DFT results

1. triclinic Pb₃SSe₂ in P1̄, neutral interstitial Pb, 24-atom cell, from the pure elements: PET-OMat-S (machine-learned potential) formation energy E_f 2.5 eV